Computed values

compound, symmetry, case, functional, remark, result
MgCuAs, P6₃mc, "(101̄0)-oriented surface, slab thickness = 17.7 Å", HSEsol, -, calculated band gap Eg 0.0 eV
Y₃IrNi₂Al₃, P6̄2m, -, DFT (PBEsol), without LO-TO splitting, highest phonon wavenumber at q = 0 (without LO–TO splitting) 325 1/cm